Calculated properties

Compound & Space group & System & Method & Result \\
\hline
Ca1 Cu1 La1 & Cmcm & lattice fixed to that of CaLaNi & BEEF-vdW & density of states within about 0.2 eV of the Fermi energy 1.292 states/eV per atom \\
Mg3 S4 Sn1 & P4/mmm & sheared by +1.8% between the [100] and [001] axes & WC & density of states within about 0.2 eV of the Fermi energy 0.022 states/eV per atom \\
As1 Bi3 In4 & P$\bar{4}$3m & lattice fixed to that of Ga$_4$AsBi$_3$ & r2SCAN+D3(BJ) & density of states within about 0.2 eV of the Fermi energy 0.014 states/eV per atom \\
rock-salt zirconium(III) nitride & Fm$\bar{3}$m & ε$_{biax}$ = -2.4% in the (111) plane & HSE & density of states within about 0.2 eV of the Fermi energy 0.267 states/eV per atom; Fermi-surface average of v$_F$ 11.84 10⁵ m/s; mean in-plane stress σ$_∥$ (positive = tensile) -12.24 GPa \\
NiAs-type scandium monotelluride & - & [11$\bar{2}$0] axis strained uniaxially by -1.5% & HSE & density of states within about 0.2 eV of the Fermi energy 0.520 states/eV per atom; Fermi-surface average of v$_F$ 4.752 10⁵ m/s \\
Mo1 Rh1 Ta2 & P4/mmm & - & HSE & density of states within about 0.2 eV of the Fermi energy 0.543 states/eV per atom; Fermi-surface average of v$_F$ 4.938 10⁵ m/s; arithmetic mean of the Voigt and Reuss shear moduli 89.59 GPa; modulus of elasticity (Hill average) 240.4 GPa; elastic constant C$_{11}$ 385.7 GPa; elastic constant C$_{12}$ 213.4 GPa \\
S1 Se3 Ta1 W1 & P3m1 & - & LDA & density of states within about 0.2 eV of the Fermi energy 0.462 states/eV per atom \\
Ge1 Hf2 & I4/mcm & [110] axis strained uniaxially by +0.5% & r²SCAN & density of states within about 0.2 eV of the Fermi energy 0.322 states/eV per atom; elastic strain energy 0.326 meV atom⁻¹; applied uniaxial stress (σ > 0 for tension) 1.103 GPa \\
C2 N3 Nb4 V1 & P$\bar{6}$m2 & - & GGA-PBEsol & density of states within about 0.2 eV of the Fermi energy 0.491 states/eV per atom; arithmetic mean of the Voigt and Reuss shear moduli 179.6 GPa; modulus of elasticity (Hill average) 453.1 GPa; elastic constant C$_{11}$ 552.7 GPa; elastic constant C$_{12}$ 207.4 GPa; elastic constant C$_{13}$ 137.7 GPa \\
Cd1 Mg3 Zn1 & Imm2 & under 0.5 GPa pressure & HSE & density of states within about 0.2 eV of the Fermi energy 0.263 states/eV per atom \\
C1 Mo3 N3 Zr1 & P3m1 & - & OFR2 & density of states within about 0.2 eV of the Fermi energy 0.382 states/eV per atom \\
AlB2-type scandium diboride & - & - & WC+SOC & density of states within about 0.2 eV of the Fermi energy 0.308 states/eV per atom; Fermi-surface average of v$_F$ 6.017 10⁵ m/s \\
Mg1 Y2 Zn6 & P$\bar{3}$m1 & - & BEEF-vdW & density of states within about 0.2 eV of the Fermi energy 0.709 states/eV per atom \\
As1 B3 N2 & P3m1 & under 2 GPa pressure & HISS & density of states within about 0.2 eV of the Fermi energy 0.037 states/eV per atom \\
Al3 Nb2 W1 & R$\bar{3}$m & - & HSE & density of states within about 0.2 eV of the Fermi energy 0.477 states/eV per atom \\
Pt2 Se6 Ti1 & P$\bar{3}$m1 & - & rVV10 & density of states within about 0.2 eV of the Fermi energy 0.286 states/eV per atom \\
C1 Ta1 Ti3 & Pm$\bar{3}$m & - & GGA-PBEsol & density of states within about 0.2 eV of the Fermi energy 0.968 states/eV per atom; arithmetic mean of the Voigt and Reuss shear moduli 82.16 GPa; modulus of elasticity (Hill average) 213.8 GPa; elastic constant C$_{11}$ 287.2 GPa; elastic constant C$_{12}$ 125.2 GPa; elastic constant C$_{44}$ 82.94 GPa \\
Al2 Ga1 N2 P1 & P3m1 & [11$\bar{2}$0] axis strained uniaxially by -1.5% & r²SCAN & density of states within about 0.2 eV of the Fermi energy 0.063 states/eV per atom; ρ × λ (directional average) 104.4 10⁻¹⁶ Ω m²; elastic strain energy 1.772 meV atom⁻¹; applied uniaxial stress (σ > 0 for tension) -2.732 GPa \\
Ga1 Se2 Y3 & Immm & ε$_{biax}$ = +2% in the (001) plane & revTPSS & density of states within about 0.2 eV of the Fermi energy 0.251 states/eV per atom \\
Cd1 Cu3 Y2 & P4mm & - & r²SCAN & density of states within about 0.2 eV of the Fermi energy 0.271 states/eV per atom; Drude ħω_p (rms average over x, y and z) 3.768 eV; Drude plasma frequency for light polarized in the basal plane 4.177 eV; Drude plasma energy ħω_p along the c axis 2.774 eV; ρ × λ (directional average) 24.45 10⁻¹⁶ Ω m²; resistivity–mean free path product in the basal plane 20.47 10⁻¹⁶ Ω m² \\
TiTe & P-6m2 & - & AM05 & density of states within about 0.2 eV of the Fermi energy 0.341 states/eV per atom; Fermi-surface average of v$_F$ 2.013 10⁵ m/s \\
TiIn3 & I4/mmm & - & LDA & density of states within about 0.2 eV of the Fermi energy 0.492 states/eV per atom; Fermi-surface average of v$_F$ 4.471 10⁵ m/s \\
Bi1 Cd4 P2 Rb1 & R$\bar{3}$m & - & r2SCAN+SOC & density of states within about 0.2 eV of the Fermi energy 0.080 states/eV per atom \\
Hf1 Mg1 Sc1 & P3m1 & - & optPBE-vdW & density of states within about 0.2 eV of the Fermi energy 1.012 states/eV per atom; Fermi-surface average of v$_F$ 1.883 10⁵ m/s; Drude ħω_p (rms average over x, y and z) 2.353 eV; Drude plasma frequency for light polarized in the basal plane 2.586 eV; Drude plasma energy ħω_p along the c axis 1.799 eV; ρ × λ (directional average) 21.12 10⁻¹⁶ Ω m² \\